DFT results

Heusler Co2MnGa (Fm-3m), (110) surface, 6.0 Å film | DFT (PBEsol) | work function Φ 4.74 eV
NiPt, (001)-cut slab, roughly 8 angstroms thick | DFT-LDA | work function Φ 5.74 eV
Sn4S5 (I4/m), (001) surface, 5.5 Å film | r2SCAN meta-GGA | work function Φ 4.77 eV
SrGe, (001)-cut slab, roughly 10 angstroms thick | DFT (PBEsol) | work function Φ 3.05 eV